DFT results

Sr$_2$Cs$_3$Cl$_7$ (space group I4/mmm, tetragonal) by HSE06 → total magnetic moment per atom 0.00 μB per atom
NaPF$_6$ (space group R$\bar{3}$, rhombohedral) by r²SCAN0 → total magnetic moment per atom 0.00 μB per atom
V$_4$LiO$_5$ (space group P$\bar{1}$, triclinic) by r2SCAN → total magnetic moment per atom 0.01 μB per atom
RhMnHf$_2$ (space group Fm$\bar{3}$m, cubic) by PBE → total magnetic moment per atom 0.00 μB per atom
OsNaCs$_2$O$_6$ (space group Fmm2, orthorhombic) by r2SCAN (remark: the magnetic order is undecided) → total magnetic moment per atom 0.00 μB per atom
Cu$_9$Cs$_{10}$Br$_6$Cl$_{14}$ (space group Cmm2, orthorhombic) by r2SCAN → total magnetic moment per atom 0.00 μB per atom
NbGaBr$_6$ (space group R$\bar{3}$, rhombohedral) by r²SCAN+rVV10 → total magnetic moment per atom 0.00 μB per atom
Au$_2$Hf$_3$ (space group P4/nmm, tetragonal) by r2SCAN → total magnetic moment per atom 0.00 μB per atom
Ir$_2$FeNaO$_8$ (space group C2/c, monoclinic) by r²SCAN+U → total magnetic moment per atom 0.00 μB per atom
PtPdS$_2$ (space group Pmmm, orthorhombic) by HSE06 → total magnetic moment per atom 0.00 μB per atom
TaKN$_2$ (space group P4/nmm, tetragonal) by r2SCAN → total magnetic moment per atom 0.00 μB per atom
Mg$_7$Gd (space group Fm$\bar{3}$m, cubic) by r2SCAN → total magnetic moment per atom 1.18 μB per atom
Li$_3$B$_2$O$_4$F (space group C2/c, monoclinic) by r2SCAN → total magnetic moment per atom 0.00 μB per atom
La2Y2N2S3 (space group C2/m) by PBE → total magnetic moment per atom 0.00 μB per atom
Tl$_3$BO$_3$ (space group P6$_3$/m, hexagonal) by HSE06 → total magnetic moment per atom 0.00 μB per atom
V$_2$O$_4$H (space group Pm, monoclinic) by r²SCAN+U → total magnetic moment per atom 0.43 μB per atom